1. orthorhombic TaNiB(010) in Cmcm, #63, outermost layer Ni, subsurface Ta: DFT (r2SCAN) surface energy 3.04 J m⁻²
2. yavapaiite-type BaZr(PO₄)₂(100), outermost layer O, subsurface O and P: DFT (r2SCAN) surface energy 0.99 J m⁻²
3. Cs2RbFe(CN)6 in P21/c, (10-1) surface, ending in N over C, N and N: DFT (r2SCAN) surface energy 0.21 J m⁻²
4. tetragonal La₅Si₃(112) in I4/mcm, #140, outermost layer half a layer of La, subsurface La: DFT (r2SCAN) surface energy 0.90 J m⁻²
5. clinopyroxene CaMgGe₂O₆(110), outermost layer O, subsurface Ca: DFT (r2SCAN) surface energy 0.82 J m⁻²
6. orthorhombic Ca₂Rh₅B₄(010) in Fmmm, #69, outermost layer half a layer of Ca₂Rh, subsurface 2 B: DFT (r2SCAN) surface energy 1.63 J m⁻²
7. orthorhombic TiMoN₂(001) in Pmmn, #59, outermost layer Mo, subsurface 2 N: DFT (r2SCAN) surface energy 2.20 J m⁻²
8. monoclinic SrAgVO₄(101) in P2₁/m, #11, outermost layer O, subsurface 3 O: DFT (r2SCAN) surface energy 0.42 J m⁻²
9. tetragonal HgBeSe₂(110) in I-42d, #122, outermost layer Se, subsurface HgBe: DFT (r2SCAN) surface energy 0.33 J m⁻²
10. hexagonal Sn₆SiO₈(10-10) in P6₃mc, #186, outermost layer Sn, subsurface O: DFT (r2SCAN) surface energy 0.21 J m⁻²
11. BaLaCuO3 in Cmcm, (130) surface, ending in O over CuO2: DFT (r2SCAN) surface energy 0.51 J m⁻²
12. CuSe2 in Pnnm, (101) surface, ending in Se over Cu: DFT (r2SCAN) surface energy 0.25 J m⁻²
13. tetragonal BaCa₄Cu₂N₄(100) in P4/ncc, #130, outermost layer half a layer of Ba, subsurface CaN: DFT (r2SCAN) surface energy 0.78 J m⁻²
14. LuCuAs2 in P4/nmm, (100) surface, ending in LuCuAs2 over LuCuAs2: DFT (r2SCAN) surface energy 1.25 J m⁻²
15. hexagonal NaMo₃Se₃(11-20) in P6₃/m, #176, outermost layer Se (out of MoSe), subsurface Se, Mo (out of MoSe) and Mo: DFT (r2SCAN) surface energy 0.20 J m⁻²
16. orthorhombic MgSiN2 in Pna21, (100) surface, ending in N over MgSi, N and N: DFT (r2SCAN) surface energy 2.11 J m⁻²
17. triclinic Cs₂Li₂GeO₄(101) in P-1, #2, outermost layer Li, subsurface 2 Cs: DFT (r2SCAN) surface energy 0.31 J m⁻²
18. tetragonal YAgSe₂(100) in P-42₁m, #113, outermost layer Se, subsurface YAg: DFT (r2SCAN) surface energy 0.56 J m⁻²
19. monoclinic BaAs₂O₆(010) in C2/c, #15, outermost layer 2 O, subsurface As: DFT (r2SCAN) surface energy 0.63 J m⁻²
20. BaGe2 in Pnma, (101) surface, ending in 2 Ge over Ba: DFT (r2SCAN) surface energy 0.61 J m⁻²
21. cubic TiFeRhAl(100) in F-43m, #216, outermost layer half a layer of FeRh, subsurface TiAl: DFT (r2SCAN) surface energy 3.07 J m⁻²
22. orthorhombic SrMg₄Ga₂(010) in Cmmm, #65, outermost layer 2 Mg, subsurface Ga: DFT (r2SCAN) surface energy 0.80 J m⁻²
23. monoclinic Sc₄GeTe₄(101) in C2/m, #12, outermost layer ScTe₂ (out of Sc₄GeTe₄), subsurface Sc₃GeTe₂ (out of Sc₄GeTe₄) and Sc₄GeTe₄: r2SCAN+rVV10 surface energy 0.67 J m⁻²
24. cubic antiperovskite copper palladium nitride(111), outermost layer half a layer of N, subsurface PdCu₃: DFT (r2SCAN) surface energy 1.60 J m⁻²